DFT results

## Ba2WO5 (Pnma)
HSE06 hybrid DFT results
ΔEf: -2.73 eV per atom

## ScTiCN (R3m)
r2SCAN meta-GGA results
ΔEf: -1.44 eV per atom

## HfZr4N4 (C2/m)
r2SCAN+rVV10 results
ΔEf: -1.81 eV per atom

## double perovskite Ca2ZnWO6
r2SCAN meta-GGA results
ΔEf: -2.71 eV per atom

## CrP (Pnma)
r2SCAN meta-GGA results
ΔEf: -0.57 eV per atom
lab value: formation enthalpy -0.5529 eV/atom (298 K)

## Ag2NiO2 (C2/m)
r2SCAN+rVV10 results
ΔEf: -0.65 eV per atom

## W5N6 (P63/mcm)
r2SCAN+rVV10 results
ΔEf: -0.58 eV per atom

## NiGe2 (Cmce)
revTPSS results
ΔEf: -0.24 eV per atom

## RhSn8Ge7F48 (Fmmm)
r2SCAN0 results
ΔEf: -2.52 eV per atom

## Zr5C4 (P-1)
r2SCAN meta-GGA results
ΔEf: -0.96 eV per atom

## In2AsSe (P4/mmm)
r2SCAN meta-GGA results
ΔEf: -0.41 eV per atom

## Ba4VN4 (P-1)
r2SCAN+rVV10 results
ΔEf: -1.10 eV per atom

## orthorhombic La2Ti2O7 (Cmc21)
HSE06 hybrid DFT results
ΔEf: -3.48 eV per atom

## Mg2CdO3 (P-3m1)
r2SCAN meta-GGA results
ΔEf: -2.35 eV per atom

## Hf3CN2 (P-3m1)
r2SCAN meta-GGA results
ΔEf: -1.69 eV per atom

## NaCu3Ru4O12 (Im-3)
r2SCAN meta-GGA results
ΔEf: -1.13 eV per atom